Compound  Space group  Case  Functional  Remark  Result
β-Si3N4(0001) terminated with 6.0 OH and 6.0 NH groups per nm²  -  reaction O-H* + InMe3 → O-InMe2* + CH4 (first ligand exchange), simulation cell of area 1.50 nm²  r2SCAN+rVV10  -  zero-point energy correction to the activation barrier from the adsorbed state -0.12 eV; vibrational zero-point contribution to the saddle-point energy relative to the reactants at infinite separation -0.07 eV; vibrational zero-point contribution to the adsorption energy ΔE_ads in the pre-reaction complex 0.04 eV; change in zero-point energy from isolated reactants to isolated products 0.03 eV
amorphous Ga-Zn-O with Ga:Zn = 2:1  -  O atom (bonded to 2 Ga and 1 Zn; 2.84 Å from the defect) at an O vacancy holding one H (charge -1; as H on metal; the missing O was bonded to 2 Ga and 1 Zn; nearest metals Ga at 1.7 Å, Zn at 2.0 Å, Ga at 2.5 Å, Zn at 3.0 Å and Ga at 3.1 Å)  HSE06 on r2SCAN geometries  such values missed their lab check; a learned potential made the glass; metals trap two of the electrons  oxygen-17 quadrupolar coupling C_Q 5.84 MHz
a-InGaZnO4 (low density, 4.75 g/cc)  -  O atom (of a hydroxyl; neighbours Ga at 1.87 Å (which has 4 O), Ga at 1.90 Å (4 O); H at 1.000 Å; 1.0 Å from the defect) at interstitial H (charge +1; as a hydroxyl; nearest metals Ga at 2.5 Å, Ga at 2.5 Å, Zn at 2.6 Å, In at 2.9 Å and In at 3.2 Å)  r2SCAN with half a core hole  such values missed their lab check; a learned potential made the glass; the structure isn't a minimum in HSE06  oxygen K-edge absorption threshold shift ΔE relative to the same atom in the absence of the defect 2.64 eV; defect-induced shift of the same atom's O K-edge absorption centroid 1.72 eV
ordered Hf0.5Zr0.5O2  Pc  F_O–La_Zr center, polar orthorhombic phase, Hf and Zr in alternate (001) planes, charge +1, spin 1/2, on the O site with 2 Hf and 1 Zr at a mean 2.11 Å, about C1 symmetry, nucleus: Hf with 7 O at 2.02 to 2.27 Å, 4.02 Å from the atom with the most spin  HSE06  a lower, rearranged state exists; the isotropic part lacks core polarization  smallest-magnitude principal value of the ¹⁷⁷Hf hyperfine tensor 9.64 MHz; intermediate-magnitude principal value of the ¹⁷⁷Hf hyperfine tensor 9.86 MHz; ¹⁷⁷Hf principal hyperfine coupling constant (largest in magnitude) 25.0 MHz